Te5Br2 in C2/c
functional: r2SCAN+rVV10
average volume of tellurium atoms by Bader partitioning: 34.2 Å³
average volume of bromine atoms by Bader partitioning: 34.8 Å³

SrIn2SnBr6 in R3
functional: r2SCAN+rVV10
average volume of strontium atoms by Bader partitioning: 20.0 Å³
average volume of indium atoms by Bader partitioning: 35.0 Å³
average volume of tin atoms by Bader partitioning: 25.0 Å³
average volume of bromine atoms by Bader partitioning: 41.0 Å³

wollastonite (CaSiO3) in P-1
functional: r²SCAN
average volume of calcium atoms by Bader partitioning: 12.1 Å³
average volume of silicon atoms by Bader partitioning: 2.8 Å³
average volume of oxygen atoms by Bader partitioning: 17.1 Å³

La4AuGa3 in Pmm2
functional: r²SCAN
average volume of lanthanum atoms by Bader partitioning: 26.2 Å³
average volume of gold atoms by Bader partitioning: 32.8 Å³
average volume of gallium atoms by Bader partitioning: 28.6 Å³

Ba3Al5 in P6_3/mmc
functional: r²SCAN
average volume of barium atoms by Bader partitioning: 30.0 Å³
average volume of aluminum atoms by Bader partitioning: 28.9 Å³

Na2Au3TlAs2 in R-3m
functional: r²SCAN
average volume of sodium atoms by Bader partitioning: 10.1 Å³
average volume of gold atoms by Bader partitioning: 25.6 Å³
average volume of thallium atoms by Bader partitioning: 32.1 Å³
average volume of arsenic atoms by Bader partitioning: 29.9 Å³

RbSrMnI5 in C2/c
functional: r2SCAN+U+rVV10
average volume of rubidium atoms by Bader partitioning: 31.9 Å³
average volume of strontium atoms by Bader partitioning: 20.6 Å³
average volume of manganese atoms by Bader partitioning: 16.6 Å³
average volume of iodine atoms by Bader partitioning: 58.0 Å³

YFeCuSi2 in I-4m2
functional: r²SCAN
average volume of yttrium atoms by Bader partitioning: 14.8 Å³
average volume of iron atoms by Bader partitioning: 13.9 Å³
average volume of copper atoms by Bader partitioning: 14.0 Å³
average volume of silicon atoms by Bader partitioning: 17.6 Å³